First-principles data

Q: What does r2SCAN give for the (011) surface of Y₃SiS₂ (Immm, #71) (outermost layer a half-occupied layer of Y, subsurface S, Y and Si)?
A: The azimuthally averaged tensile surface stress is -0.2 N/m.

Task: estimate the r2SCAN result for the (001) surface of LaCuZn2 (Cmcm) (ending in Zn over LaCu).
Answer: azimuthally averaged tensile surface stress 0.1 N/m

Task: estimate the r2SCAN result for the (101) surface of La16Ni8O33 (I-4) (ending in 3 O over O and La).
Answer: vacuum work function 2.9 eV

Task: estimate the r2SCAN with HSE06 band edges result for Sc vacancy in B-type Sc2O3 (C2/m) (site 4i at 0.19 0 0.14) (remark: further charges may be stable).
Answer: no. of unpaired electrons for defect charge +3 0.00, no. of unpaired electrons for defect charge +1 0.00, no. of unpaired electrons for defect charge -2 1 and no. of unpaired electrons for defect charge -3 0.00

Task: estimate the r2SCAN result for the (10-10) surface of ZrCoSn (P-62m) (ending in ZrCoSn over Sn).
Answer: vacuum work function 4.1 eV

Task: estimate the HSE06 result for a fluorine substitutional on oxygen (F_O) in monoclinic Sr₂ScSbO₆ (4e (0.2, 0.01, 0.26)).
Answer: transition level (1+/1-) above Ev 4.21 eV and transition level (1+/1-) below Ec 1.49 eV

Q: What does r2SCAN with HSE06 band edges give for Cl on O's site in Ca2MgO3 (P-3m1) (site 2d at 1/3 2/3 0.85)?
A: The donor level (1+/0) above Ev is 5.68 eV and the donor level (1+/0) below Ec is 0.05 eV.

Task: estimate the r2SCAN with HSE06 band edges result for Er on Na's site in NaRhZrO4 (Imma) (in the growth that favours it most) (remark: further charges may be stable).
Answer: energy of formation for net charge +2 with the electron chemical potential at the VBM -1.18 eV, energy of formation for net charge +1 with the electron chemical potential at the VBM 0.72 eV and energy of formation for net charge 0 with the electron chemical potential at the VBM 1.77 eV

Task: estimate the r2SCAN result for a substitutionally disordered alloy of SrY₁.₅Gd₀.₅O₄ (Pnma, #62).
Answer: mixing energy 0.8 meV atom⁻¹, alloy interaction parameter 0.015 eV per shared site, net spin moment ms 0.00 Bohr magnetons per atom, density 5.85 g/cm^3 and relative volume deviation from Vegard's law 0.0 %

Q: What does r2SCAN+rVV10 give for UH₁₂C₈O₆ (P1̄, #2)?
A: The monolayer thickness excluding van der Waals radii is 3.46 Å, the interlayer d-spacing of the bulk is 4.01 Å and the minimum interlayer atom–atom distance is 2.29 Å.

Q: What does r2SCAN+rVV10 with HSE06 band edges give for an aluminum substitutional on magnesium (Al_Mg) in MgMoTeO₆ (P2₁2₁2, #18) (remark: further charges may be stable)?
A: The donor level (1+/0) above Ev is 3.18 eV and the donor level (1+/0) below Ec is 1.01 eV.

Q: What does r2SCAN give for the (10-10) surface of MnNb3Se6 (P6322) (ending in Nb2Se4 over MnNb2Se4)?
A: The vacuum work function is 4.6 eV.

Q: What does r2SCAN+rVV10 give for the (010) surface of KP (P2₁2₁2₁, #19) (outermost layer K, subsurface P and K, from the bulk band edges)?
A: The electron affinity is 0.5 eV.

Task: estimate the HSE06 result for the sulfur self-interstitial (Sᵢ) in cubic AgIn₅S₈.
Answer: donor level (1+/0) above Ev 0.45 eV and donor level (1+/0) below Ec 0.50 eV

Q: What does r2SCAN give for Si in dilute solid solution in Cu₂MnAl Heusler alloy (Fm3̄m, #225) (remark: it replaces Al; with a chemical potential of -0.54 eV for the replaced atom)?
A: The solution energy E_sol (elemental solute reference) is 0.03 eV.

Task: estimate the DD-RSH-CAM result for a silicon substitutional on gallium (Si_Ga) in chalcopyrite AgGaSe₂ (remark: further charges may be stable).
Answer: donor level (1+/0) above Ev 1.85 eV and donor level (1+/0) below Ec 0.01 eV

Q: What does r2SCAN+rVV10 with HSE06 band edges give for F on Se's site in Cu2Al2Te3Se (C2) (in the growth that favours it most)?
A: The energy of formation for net charge +1 with the electron chemical potential at the VBM is 1.67 eV and the energy of formation for net charge -1 with the electron chemical potential at the VBM is 4.13 eV.

Task: estimate the r2SCAN result for the (100) surface of TbMgCo₄ (F4̄3m, #216) (outermost layer a half-occupied layer of Mg, subsurface 2 Co).
Answer: change in distance of the outermost Mg atoms from the slab midplane on relaxation 0.00 Å

Q: What does r2SCAN give for the (001) surface of Sc₃Co₂Ge₃ (Cmcm, #63) (outermost layer Sc, subsurface Co and, on the other side, outermost layer ScGe, subsurface Sc)?
A: The γ_avg is 1.49 J/m² and the azimuthally averaged mean surface stress (tensile > 0) is 1.4 N/m.

Q: What does r2SCAN+rVV10 with HSE06 band edges give for an oxygen substitutional on chlorine (O_Cl) in ordered Hg₀.₂₅Cd₀.₇₅Cl₂ (R3̄m, #166) (Wyckoff position 18h (0.16, 0.84, 0.58), chemical potentials set by the host's decomposition phases)?
A: The formation energy with the Fermi level at midgap is 1.90 eV.

Task: estimate the DD-RSH-CAM result for As vacancy in CdSiAsP (Cc).
Answer: triple donor level (3+/2+) above Ev 0.15 eV, triple donor level (3+/2+) below Ec 1.69 eV, double donor level (2+/1+) above Ev 0.17 eV, double donor level (2+/1+) below Ec 1.66 eV, donor level (1+/0) above Ev 0.66 eV and donor level (1+/0) below Ec 1.18 eV

Task: estimate the r2SCAN with HSE06 band edges result for a missing oxygen atom (v_O) in BaMoO₄ (P2₁/m, #11) (2e (0.8, 0.25, 0.79)) (remark: further charges may be stable).
Answer: double donor level (2+/1+) above Ev 2.88 eV and double donor level (2+/1+) below Ec 2.72 eV

Q: What does r2SCAN with HSE06 band edges give for an interstitial hydrogen atom (Hᵢ) in Al₄B₆O₁₅ (R3, #146) (in the growth limit that most favours this defect)?
A: The formation energy with the Fermi level at midgap is 1.86 eV.

Q: What does r2SCAN+rVV10 give for tetradymite (Bi₂Te₂S) (R3̄m, #166)?
A: The Bi–S nearest-neighbor distance is 3.01 Å and the Bi–Te nearest-neighbor distance is 3.03 Å.